Calculations on ordered PbZr0.5Ti0.5O3 (#25) (+0.5% (010) biaxial strain) with SevenNet-0 (machine-learned potential) yield an E_strained − E_unstrained of 0.295 meV/atom and a mean in-plane stress (negative in compression) of 0.642 GPa.

Calculations on a sheet of MoSeTe (in-plane strain: +2%, biaxial) with Stillinger-Weber (force field) yield an E_strained − E_unstrained of 9.526 meV/atom and an avg. in-plane σ2D (tension > 0) of 2.140 N/m.